Q: What does HSE06 on r2SCAN geometries give for aluminum interstitial in amorphous AlN (in charge state +3, mean value across supercells) (remark: not checked against measurements; a learned potential made the glass; a lower path may be missing)?
A: The Em for migration 10 Å away from the lowest-energy site is 3.67 eV.

Q: What does HSE06 on r2SCAN geometries give for an extra Ca atom in hydrogenated amorphous silicon carbonitride (SiCN:H) with 39% H (charge 0, mean over cells) (remark: not checked against measurements; the glass is a bond-switching model; a lower path may be missing)?
A: The Em for migration 10 Å away from the lowest-energy site is 2.65 eV.

Q: What does HSE06 on r2SCAN geometries give for Cu_i in a-SiCN:H ([H] = 39 at.%) (in charge state 0, mean value across supercells) (remark: not checked against measurements; the glass is a bond-switching model)?
A: The Em for migration 10 Å away from the lowest-energy site is 1.36 eV.

Q: What does HSE06 on r2SCAN geometries give for an isolated Al atom dissolved in borosilicate glass (B/Si = 4/15) (in charge state 0, mean value across supercells) (remark: not checked against measurements; the glass is a bond-switching model; charge or spin leaves the guest in some cells; a lower path may be missing)?
A: The Em for migration 10 Å away from the lowest-energy site is 2.23 eV.

Q: What does r2SCAN give for lithium interstitial in amorphous Al2O3 (in charge state +1, mean value across supercells) (remark: not checked against measurements; a learned potential made the glass)?
A: The Em for migration 10 Å away from the lowest-energy site is 1.97 eV.

Task: estimate the DD-PBE0 on r2SCAN geometries result for interstitial Sb in a-SiN:H with 20 at.% H (in charge state 0, mean value across supercells) (remark: not checked against measurements; the glass is a bond-switching model; a lower path may be missing).
Answer: Em for migration 10 Å away from the lowest-energy site 3.98 eV

Q: What does r2SCAN give for an extra Ba atom in fluorosilicate glass (SiOF) with 7% F (charge +2, mean over cells) (remark: not checked against measurements; the glass is a bond-switching model)?
A: The Em for migration 10 Å away from the lowest-energy site is 1.27 eV.

Q: What does r2SCAN give for an extra K atom in PSG with P:Si = 1:8 (in charge state +1, mean value across supercells) (remark: not checked against measurements; the glass is a bond-switching model)?
A: The Em for migration 10 Å away from the lowest-energy site is 1.04 eV.

Q: What does HSE06 on r2SCAN geometries give for an extra K atom in amorphous SiBCN with 8% H (charge +1, mean over cells) (remark: not checked against measurements; the glass is a bond-switching model; the guest binds to a flaw of the glass in some cells)?
A: The Em for migration 10 Å away from the lowest-energy site is 1.46 eV.

Task: estimate the r2SCAN+rVV10 on r2SCAN geometries result for an extra Al atom in hydrogenated amorphous silicon carbonitride (SiCN:H) with 39% H (charge +1, mean over cells) (remark: not checked against measurements; the glass is a bond-switching model; a lower path may be missing).
Answer: Em for migration 10 Å away from the lowest-energy site 3.40 eV

Task: estimate the PBEsol on r2SCAN geometries result for barium interstitial in amorphous SiO2 (in charge state +2, mean value across supercells) (remark: not checked against measurements; a learned potential made the glass; a lower path may be missing).
Answer: Em for migration 10 Å away from the lowest-energy site 1.31 eV

Task: estimate the HSE06 on r2SCAN geometries result for sodium interstitial in amorphous InGaZnO4 (in charge state +1, mean value across supercells) (remark: not checked against measurements; a learned potential made the glass).
Answer: Em for migration 10 Å away from the lowest-energy site 2.08 eV

Task: estimate the PBEsol on r2SCAN geometries result for an extra Al atom in amorphous SiOCN with 11% H (charge +1, mean over cells) (remark: not checked against measurements; the glass is a bond-switching model).
Answer: Em for migration 10 Å away from the lowest-energy site 2.69 eV

Task: estimate the r2SCAN result for an isolated Na atom dissolved in borosilicate glass (B/Si = 4/15) (in charge state +1, mean value across supercells) (remark: not checked against measurements; the glass is a bond-switching model).
Answer: Em for migration 10 Å away from the lowest-energy site 0.48 eV

Q: What does HSE06 on r2SCAN geometries give for an extra Mo atom in amorphous SiO2 (charge 0, mean over cells) (remark: not checked against measurements; a learned potential made the glass; an electronic state is unsure)?
A: The Em for migration 10 Å away from the lowest-energy site is 2.32 eV.

Q: What does HSE06 on r2SCAN geometries give for copper interstitial in amorphous Si4O5N2 (in charge state 0, mean value across supercells) (remark: not checked against measurements; a learned potential made the glass; charge or spin leaves the guest in some cells; a lower path may be missing)?
A: The Em for migration 10 Å away from the lowest-energy site is 2.42 eV.